largely disordered Be3Mo on amorphous Al2O3 with 2 O/nm² between them | r²SCAN (remark: a learned potential made the glass; this method failed its lab check) | eWF 4.068 eV